1. HgReCl$_{6}$ [R3]: r2SCAN+rVV10 shear modulus 7 GPa, Young's modulus 19 GPa
2. NaCr$_{2}$W$_{2}$OF$_{11}$ [C2]: r2SCAN+U shear modulus 24 GPa, Young's modulus 61 GPa
3. Mg$_{14}$ZnFeO$_{16}$ [Pmmm]: r2SCAN+U shear modulus 122 GPa, Young's modulus 296 GPa
4. Nb4MnFeGe [P2/m]: DFT-r2SCAN shear modulus 99 GPa, Young's modulus 250 GPa